First-principles data

polar orthorhombic (Pca21) HfO<sub>2</sub>, (011) epitaxial film, in-plane biaxial strain +1% | r2SCAN+rVV10 (remark: not checked against measurements) | mean static relative permittivity at constant strain: 21.8 | static relative permittivity ε<sub>r</sub> along the film normal at constant strain: 22.5 | orientationally averaged ε<sub>∞</sub>: 4.73 | ε<sub>a</sub> at fixed strain (static, long axis): 19.4 | static relative permittivity ε<sub>r</sub> along the b axis at constant strain: 23.6 | static relative permittivity ε<sub>r</sub> along the polar c-axis at constant strain: 22.5
a-InGaZnO (In:Ga:Zn = 3:1:1), O atom (bonded to 1 In and 2 Ga; 3.14 Å from the defect) at interstitial H (charge -1; as H on metal; nearest metals In at 1.9 Å, In at 1.9 Å, Ga at 2.7 Å, Zn at 3.0 Å and Zn at 3.0 Å) | HSE06 on r2SCAN geometries (remark: such values missed their lab check; a learned potential made the glass; usually not the lowest form at this charge; includes a lasting rearrangement of the glass) | C_Q (e²qQ/h) of ¹⁷O: 3.88 MHz
amorphous In-Ga-Zn oxide (In:Ga:Zn = 2:1:2), O atom (bonded to 1 In, 1 Ga and 2 Zn; to 1 In, 1 Ga and 1 Zn without the defect; 3.46 Å from the defect) at an O vacancy holding one H (charge +1; as H on metal; the missing O was bonded to 1 In and 2 Ga; nearest metals Ga at 2.1 Å, Ga at 2.4 Å, In at 2.7 Å, Zn at 3.2 Å and Zn at 3.2 Å) | LAK on r2SCAN geometries (remark: such values missed their lab check; a learned potential made the glass) | C_Q (e²qQ/h) of ¹⁷O: 4.36 MHz
bare (001)-oriented C54 TiSi<sub>2</sub> compared to amorphous HfO<sub>2</sub> having 6.7 OH sites per square nanometer, initial uptake of tetrakis(dimethylamido)hafnium after the inhibitor butanal (100 Pa; a full layer wherever it stays), at 10 Pa precursor | transition-state theory on optB88-vdW//r2SCAN+rVV10 (no better than guessing on published processes) (remark: r2SCAN+rVV10 missed its lab check on sticking probabilities; first steps on ideal surfaces, not a film's selectivity; one patch of a glass that a learned potential made; the slab has a lower form; this approach missed its lab check on selectivity; uptake on HfO2 is rough; uptake on TiSi2(001) is rough) | decades of uptake selectivity, TiSi<sub>2</sub>(001) over HfO<sub>2</sub>, at 150 °C: -8.8 | decades of uptake selectivity, TiSi<sub>2</sub>(001) over HfO<sub>2</sub>, at 250 °C: -9.2
gas-phase addition of BH<sub>3</sub> to RuO<sub>4</sub> to form RuH(O)<sub>3</sub>(BH<sub>2</sub>O) | ωB97X-D3(BJ) | Ru Hirshfeld charge (first reactant): 1.07 e | d(B–H) of the reacting bond in the second reactant: 1.20 Å | B–H Mayer bond order in the second reactant (reacting bond): 0.98 | Hirshfeld charge at the B center of the second reactant: 0.18 e
bare Co(0001), reaction Ru(tmm)(CO)3 → Ru(tmm)(CO)2* + CO* (Ru(tmm)(CO)3 = tricarbonyl(trimethylenemethane)ruthenium) at a full inhibitor layer of (dimethylamino)trimethylsilane (bound by SiMe3(NMe2) → SiC5H14N* + ½ H2; 2.0 per nm²), 1.47 nm² cell | rev-vdW-DF2//r2SCAN+rVV10 (remark: not checked against measurements; the inhibitors move aside, over an unknown barrier; the top may be a constrained point on the way into the layer) | saddle-point energy relative to the isolated reactants: -0.07 eV | change in transition-state energy due to the inhibitor (inhibited − uninhibited, most favorable site on each): 2.34 eV
interstitial Cl in amorphous In-Ga oxide (In:Ga = 2:1), at a site where it rests at charge -1 as a chloride ion, with Cl bonded to In at 2.54 Å, In at 2.66 Å, In at 2.68 Å, Fermi level at the conduction band minimum, against ½Cl2 | DD-PBE0 (remark: a learned potential made the glass; not checked against measurements; one site in one model) | energy of formation for charge state -1: -0.73 eV
thiophene adsorbed on Mo(110), with half a layer of O in threefold hollows (2×1), molecular adsorption, coverage 0.89 nm⁻² | r2SCAN+rVV10 | deformation energy of the surface: 0.13 eV | ΔE<sub>def</sub> of the adsorbate: 0.02 eV | adsorbate-surface interaction energy E<sub>int</sub> at the adsorbed geometry: -1.01 eV | non-local dispersion part of the adsorption energy: -0.45 eV